Calculated properties

Crystal; Symmetry; System; Functional; Remark; Result
stannite Cu2BeSnS4; -; -; hybrid DFT (HSE06); -; ΔH_f -0.62 eV atom⁻¹
Mn2AlCr3Se8; R-3m, No. 166; -; DFT (r2SCAN); -; ΔH_f -0.92 eV atom⁻¹
SbO(AsO4); P212121; -; hybrid DFT (HSE06); without LO-TO splitting; maximum zone-center phonon frequency (no LO-TO splitting) 987 cm⁻¹
CaBeGe; P-6m2; -; G0W0 from r²SCAN; -; "inelastic lifetime τ of 2 eV electrons in the G0W0 approximation 3.8 fs; electron inelastic mean free path λ at 2 eV in the G0W0 approximation 2.69 nm; electron inelastic mean free path λ at 5 eV in the G0W0 approximation 1.0 nm; hot-hole lifetime at 2 eV (G0W0) 2.4 fs; G0W0 hole inelastic mean free path at 2 eV 1.8 nm"
Ca2V3O8; C2/m, No. 12; -; r²SCAN+U+rVV10; -; bulk modulus K 135 GPa
CaGa2P2; P63/mmc, No. 194; -; Boltzmann equation in r²SCAN+rVV10; -; "fraction of the phonon thermal conductivity carried by interband tunneling at 300 K (r2SCAN BTE) 2.05 %; lattice thermal conductivity anisotropy ratio κ_max/κ_min at 300 K (BTE, r2SCAN) 1.38; lattice thermal conductivity along the least conductive direction at 300 K (BTE, r2SCAN) 8.33 W m⁻¹ K⁻¹; average phonon broadening relative to mode frequency at 300 K from the BTE with the r2SCAN functional 0.84 %; average lattice thermal conductivity at 300 K (r2SCAN+rVV10) 10.44 W m⁻¹ K⁻¹"
TaW; Fd-3m, No. 227; -; DFT (r2SCAN); -; total magnetic moment per atom 0.00 μB/atom
TlCuTiS3; Cmc21, No. 36; -; r²SCAN+rVV10; -; total magnetic moment per atom 0.00 μB/atom
Dy4Se3; R-3m, No. 166; -; phonons alone in r²SCAN, at 300 K; -; r2SCAN electron mean free path at 300 K 5.0 nm
AgCd2BS4; Pmn21, No. 31; -; an optimally tuned hybrid (PBE-based); -; "tuned amount of Fock exchange in the short range 27.2 %; quadratic spread of the Wannier function used to tune the functional 2.59 Å²"
Ga2SnTe; I-42d; (110) surface; r²SCAN+rVV10; -; surface energy γ 0.61 J/m²
Rb2Li2GeO4; P-1, No. 2; -; hybrid DFT (HSE06); -; calculated direct band gap 5.37 eV
Ho2Zn; I4/mmm, No. 139; -; anisotropic Eliashberg theory in r²SCAN; -; anisotropic Eliashberg T_c (r2SCAN, with any spin-orbit correction) 6.1 K
BeHgSi2As4; I-4, No. 82; temperature: 300; hybrid DFT (HSE06); -; κ_L along c at 300 K (HSE06, phonon BTE) 9.27 W m⁻¹ K⁻¹
antiperovskite Na3OI; -; -; DFT (r2SCAN); -; ΔH_f -1.43 eV atom⁻¹
Th2Se3; R-3m; -; r²SCAN+rVV10; -; "plasma frequency along the a axis 3.32 eV; ω_p (E ∥ b) 3.32 eV; unscreened plasma frequency along c 0.54 eV; free-carrier plasma frequency along the direction where it is highest 3.32 eV"
Ca4Cu3Ga; Pmm2, No. 25; -; DFT (PBEsol); -; mean atomic volume 23.5 A^3/atom
Cu2TeS2; C2/m; -; r²SCAN+rVV10; -; calculated bandgap 0.00 eV
AlThSbO6; P312, No. 149; -; r²SCAN's bands fitted to HSE06's (with spin-orbit coupling); -; HSE06+SOC band gap of the bands used 5.69 eV
barium indium oxide; Ima2, No. 46; -; DFT (r2SCAN); -; "modulus of rigidity (G) 42 GPa; Young's modulus E 111 GPa"
rock-salt zirconium(IV) carbide; Fm-3m, No. 225; -; r²SCAN, from the optical spectrum; -; intraband plasma frequency 3.25 eV
MgHgTe2; I-42d, No. 122; temperature: 300; DFT (r2SCAN); -; "lattice thermal conductivity along the most conductive direction at 300 K (BTE, r2SCAN) 0.80 W m⁻¹ K⁻¹; isotope-pure κ_ph at T = 300 K, averaged over directions (BTE, r2SCAN) 0.80 W m⁻¹ K⁻¹; 4-phonon to total scattering rate ratio for heat-carrying modes (phonon BTE, r2SCAN, 300 K) 31.0 %; Λ at κ_cum/κ_L = 0.5 (r2SCAN phonon BTE, 300 K) 48.3 nm; lattice thermal conductivity along the a axis at 300 K from the Boltzmann transport equation with r2SCAN 0.79 W m⁻¹ K⁻¹; b-axis lattice thermal conductivity at 300 K from the Boltzmann transport equation with r2SCAN 0.79 W m⁻¹ K⁻¹"
TiTaN (01-13); P3m1, No. 156; -; DFT (r2SCAN); -; surface energy γ 2.99 J/m²
BaTe3; P-421m; -; r²SCAN, without spin-orbit coupling, at 300 K; -; "electron DOS mass 0.96 mₑ; DOS effective mass m_d* for holes 7.63 mₑ"
barium monouranate; Pbcm, No. 57; -; DFT (r2SCAN); -; mean atomic volume 16.2 A^3/atom
Zr5CrSb2; I4/mcm, No. 140; -; DFT (r2SCAN); -; "max. atomic moment 2.84 μ_B; magnetization 0.00 T; magnitude of the spin polarisation of the Fermi-level density of states 0.00 %; FM stabilisation energy against the most favourable competing order -79 meV per magnetic atom"
Hf4AlC2; Cmcm, No. 63; -; r²SCAN+rVV10; -; ΔH_f -0.76 eV atom⁻¹
La2ThSe5; Pnma, No. 62; temperature: 300, mass of: Se, mass: 16.0; Boltzmann equation in r²SCAN, with Se's mass set to 16; -; "share of κ_lat due to interband phonon tunnelling at 300 K (r2SCAN, Boltzmann equation, mass substitution on one element) 8.95 %; four-phonon scattering fraction for heat-carrying modes at 300 K from the Boltzmann transport equation with r2SCAN and an altered atomic mass for one element 4.9 %; mean free path above which phonons carry half of the heat at 300 K (Boltzmann transport equation, r²SCAN, altered mass for one element) 43.2 nm; κ_ph,a (300 K, r2SCAN BTE, modified mass for one atomic species) 2.28 W m⁻¹ K⁻¹; κ_l,b (300 K, BTE, r2SCAN, mass substitution on one element) 3.03 W m⁻¹ K⁻¹; phonon thermal conductivity in the c direction at 300 K from the BTE with r2SCAN force constants and one element assigned a different mass 2.79 W m⁻¹ K⁻¹"
K2Ti(AsO4)2; P-3, No. 147; -; hybrid DFT (HSE06); -; total magnetic moment per atom 0.00 μB/atom
NaTaN2; R-3m, No. 166; -; r²SCAN+rVV10; -; "crystallographic density D_x 8.18 g cm⁻³; energy above the lowest-energy combination of other phases -174 meV atom⁻¹; cohesive energy E_c 5.93 eV atom⁻¹"
Ca2In2S5; P-3m1; -; r²SCAN+rVV10; -; "crystallographic density D_x 3.48 g cm⁻³; energy above the lowest-energy combination of other phases 40 meV atom⁻¹; cohesive energy E_c 4.28 eV atom⁻¹"
pyrochlore yttrium digermanate; -; -; hybrid DFT (HSE06); -; "calculated direct band gap 5.31 eV; calculated band gap in the presence of spin-orbit coupling 5.19 eV"